Calculated properties

Q: What does rev-vdW-DF2 give for CH3N(CH)CH(ads) on Mo(110)?
A: The shortest C-Mo distance (adsorbate C, surface Mo) is 2.12 Å, the shortest N-Mo distance (adsorbate N, surface Mo) is 2.21 Å, the length of the longest C-H bond within the adsorbed species is 1.13 Å and the length of the longest C-N bond within the adsorbed species is 1.47 Å.

Q: What does vdW-DF2 give for PhSH adsorbed on bare β-Mo2N(001) (coverage 0.69 per nm², intact) (remark: the surface is metastable, as it has a lower form; at best metastable, as a reacted form is lower in r2SCAN+rVV10)?
A: The shortest adsorbate–surface C–Mo distance is 2.30 Å.